Simulation summary

1. trigonal Si2GeC (space group P3m1, no. 156): PBEsol volume per atom 15 Å^3/atom